Computed values

Task: estimate the DFT-LDA result for indium incorporated on the zinc sublattice (site 1 of 2) in 4H-ZnS (1/16 substitution) (remark: doubtful: it includes the strain energy of another functional's geometry).
Answer: substitutional energy 2.1 eV

Q: What does rVV10 give for antimony incorporated on the zirconium sublattice (site 1 of 2) in monoclinic Zr2HfS2Se2Te2 (C2, No. 5) (1/6 substitution)?
A: The substitutional energy is 3.4 eV.

Q: What does DFT (PBEsol) give for vanadium incorporated on the molybdenum sublattice in hexagonal Mo2K3O7I (P6_3/mmc, No. 194) (1/4 substitution)?
A: The substitutional energy is 0.7 eV.

Task: estimate the MACE-MPA-0 (machine-learned potential) result for O substituting for N (site 3 of 8) in Si5GeN8 (Pm) (1 in 16).
Answer: substitutional energy -1.8 eV

Task: estimate the SevenNet-l3i5 (machine-learned potential) result for sulfur incorporated on the nitrogen sublattice in rhombohedral Zr4C3N (R-3m, No. 166) (1/4 substitution).
Answer: substitutional energy 1.2 eV

Q: What does r²SCAN+D3(BJ) give for nitrogen incorporated on the oxygen sublattice in double perovskite MoZnBa2O6 (1/24 substitution)?
A: The substitutional energy is 5.1 eV.

Task: estimate the DFT (PBEsol) result for bismuth incorporated on the tin sublattice in trigonal SnSi4C5 (P3m1, No. 156) (1/4 substitution).
Answer: substitutional energy 3.0 eV

Q: What does revPBE give for bismuth incorporated on the tantalum sublattice in rhombohedral W2TaN3 (R32, No. 155) (1-in-4 doping, with +2% equibiaxial strain parallel to (0001)) (remark: doubtful: it includes the strain energy of another functional's geometry)?
A: The substitutional energy is 6.5 eV.